wurtzite gallium nitride (P6_3mc), boron dopant on a gallium site adjacent to an arsenic dopant on a nitrogen site (B(Ga)–As(N)), charge +2, C1 symmetry, local vibrational mode: the 4th highest of 8, mostly of atoms other than the defect's B, in a phonon gap; r²SCAN (remark: its lab check passed, but had no case like this); isotope shift of the harmonic wavenumber (¹⁰B in place of ¹¹B at the defect's B) 0.5 cm-1